First-principles data

Crystal & Symmetry & Method & Remark & E$_f$ [eV per atom] \\
\hline
ordered Ta$_{0.5}$Nb$_{0.5}$Te$_4$ & P422 & DFT (PBEsol) & - & -0.31 \\
CrTiTaN3 & P-3m1 & WC & doubtful: it includes the strain energy of another functional's geometry & -1.41 \\